crystal	symmetry	case	functional	remark	electron affinity χ [eV]	experiment
beta-SrCN2(10-10) surface	-	3.4 Å thick layer	HSE06	-	2.3	-
chalcopyrite BeGeN2(110) surface	-	7.4 Å thick layer	r2SCAN	-	3.9	-
Rb2AgRhCl6(110) surface	No. 225	10.5 Å thick layer	MS-B86bl	-	5.3	-
Ga3Al2NP4	Cm	(010) surface, 5.6 Å film	HSE06	-	4.6	-
Ba2H3I(11-20) surface	No. 164	11.1 Å thick layer	WC	-	1.3	-
Pt2S3Se	C2/m	sheet, 2 layers	OFR2	-	4.6	-
NaPSe3(010) surface	No. 12	7.7 Å thick layer	r2SCAN	-	3.3	-
TiSn4S9Se	No. 8	freestanding sheet, 1L	LDA	-	6.0	-
Cd2SnO4(100) surface	No. 12	10.0 Å thick layer	r²SCAN+rVV10	-	5.2	-
SnGeBi2Se5(010) surface	No. 8	11.6 Å thick layer	HSE06	-	3.5	-
MgAu2F8	C2/m	sheet, 2 layers	HISS+SOC	-	5.0	-
corundum-type Ga2O3(0001) surface	-	9.0 Å thick layer	r2SCAN	-	3.5	Ga2O3 (C2/m): electron affinity 4 eV
Cs2PbCl2Br2(100) surface	No. 139	8.4 Å thick layer	HISS+SOC	-	3.0	-
YMoN3	Ama2	(010) surface, 14.4 Å film	r2SCAN	-	3.4	-
Bi3SbS2Te4	Pm	sheet, 1 layer	r²SCAN+D3(BJ)	doubtful	4.4	-
YbAl2Si2	P-3m1	(11-20) surface, 4.1 Å film	HISS+SOC	doubtful: this k-mesh is coarse for a metal	3.7	-
Na3Tl2Br5(100) surface	No. 12	18.9 Å thick layer	r2SCAN	-	2.7	-
Ga3Al2P4Sb(010) surface	No. 44	7.9 Å thick layer	HSE06	-	4.0	-
Ag2CdSiS2Se2	Fmm2	(110) surface, 8.5 Å film	r2SCAN	-	5.3	-
HgSbAs(11-20) surface	No. 160	5.8 Å thick layer	HSE06	doubtful	4.3	-
Sn2GeS2Se4	No. 12	freestanding sheet, 2-layer-thick film	HISS	-	5.4	-
ThCl4(100) surface	No. 88	6.4 Å thick layer	r²SCAN+D4	doubtful: the cells may differ in a second way, such as a distortion that only some of them made, so their differences needn't come from the stated change	3.9	-
K2AgAuTe2(11-20) surface	No. 187	7.0 Å thick layer	r2SCAN	-	2.8	-
Mo2SSe2Te	-	sheet	PBEsol	doubtful	3.5	-